First-principles data

amorphous In-Ga-Zn oxide (In:Ga:Zn = 2:3:1), O atom (bonded to 3 In and 1 Zn; 3.33 Å from the defect) at an O vacancy (charge 0; the missing O was bonded to 3 In; nearest metals In at 1.4 Å, In at 2.1 Å, In at 2.2 Å, Ga at 3.1 Å and Zn at 3.3 Å)
functional: DFT (r2SCAN)
remark: not checked against measurements; a learned potential made the glass; with the core hole its sign may differ
initial-state O 1s binding energy relative to the average for oxygen in the defect-free film: 0.11 eV
initial-state O 1s core-level binding energy shift relative to the same atom in the defect-free structure: 0.05 eV